DFT results

HSE06-D3(BJ)//r2SCAN+rVV10 run on amorphous SiO2 with 4.1 F per nm², etch step (*O)2SiF2 + CF2(g) → (*O)SiF2-CF2-*O (CF2 inserting into the Si-O back bond; once the site has reacted with 1 HF), at a site with one Si that starts bonded to F at 1.56, F at 1.57, O at 1.60 and O at 1.60 Å, whose 1.60 Å bond breaks, 1.45 nm² cell (remark: r2SCAN+rVV10 missed its lab check on barriers; one patch of a glass that a learned potential made; one site of one small amorphous model; the surface is metastable, as it has a lower form) finished: activation energy E_a with respect to the adsorbed reactant state = 0.61 eV, energy of the transition state with respect to the infinitely separated reactants = 0.38 eV, back-reaction barrier = 1.23 eV, overall energy barrier (largest rise from any state to a later one) = 0.61 eV